Simulation summary

When RhCo2Sn in P4/mmm is calculated with PBEsol+SOC, the density of electronic states g(E) within roughly 0.2 eV on either side of the Fermi level is 1.677 states/eV per atom, the maximum site-projected spin moment is 1.438 μB and the maximum magnitude of the site-projected orbital moment is 0.101 μB. We ran DFT-r2SCAN on Ca2AgSn in Fm-3m (remark: without LO-TO splitting) and found that its ω_max(Γ) is 188 cm^-1. We ran DFT-PBEsol on Cd2Sn2As2BiSb in C2 ([100] axis strained uniaxially by +1.2%) and found that its minimum optical phonon frequency ω_min at the Γ point (imaginary modes negative) is 30.14 cm^-1. We ran AM05 on TiMoNi in I4mm and found that its V/N is 13.6 Å3/atom. When TiVB4 in P6/mmm (superlattice with 1/1 periodicity) is calculated with PBEsol+DMFT, the largest persistent d-electron local moment in the paramagnet is 0.146 μB, the maximum equal-time d-shell moment is 1.771 μB and the quasiparticle mass enhancement is 1.159. We ran DFT-r2SCAN on Ca2Rh3Sb in R-3m and found that its phonon-limited basal-plane resistivity at room temperature is 42.60 micro-ohm cm, its phonon-limited resistivity along the c axis at room temperature is 24.83 micro-ohm cm, its electron-phonon coupling strength λ is 0.390 and its electronic MFP λe (T = 300 K) is 5.940 nm. When Ca3Bi2Se6 in R-3m is calculated with DFT-HSE06, the calculated smallest valence-to-conduction band gap at the same k-point is 1.509 eV. When AgSnGaF6 in P312 (under biaxial strain of -3% in the (11-20) plane, other dimensions fixed) is calculated with SevenNet-0 (machine-learned potential), the energy difference ΔE with respect to the unstrained lattice is 10.35 meV per atom and the average of the two in-plane principal stresses (tension taken as positive) is -3.643 GPa. When Lu2SiSe in P4/mmm is calculated with DFT (LDA), the formation energy per atom is -1.27 eV atom⁻¹. When CsPdBr3 in C2/m is calculated with DFT-PBEsol (remark: without LO-TO splitting), the ω_max(Γ) is 267 cm^-1. When YScAl2N4 in C2/m (+1.5% biaxial strain in the (001) plane) is calculated with RS-DDH, the calculated smallest valence-to-conduction band gap at the same k-point is 2.606 eV. When Y3SnAs4 in Pm-3m is calculated with DFT-PBEsol, the polycrystalline longitudinal elastic wave velocity vl is 4.770 km s⁻¹, the S-wave velocity of the polycrystalline material is 2.674 km s⁻¹ and the ΘD (elastic) is 307.3 K.